compound, space group, observed, theory, result
Li2S4SnZn, Pmn21, -, r2SCAN+rVV10, volume 21.0 Å³/atom
ordered In0.5Ga1.5O3, P-1, In0.5Ga1.5O3 (alloy): band gap = 4.55 eV (film), DFT-HSE06, theoretical band gap 3.76 eV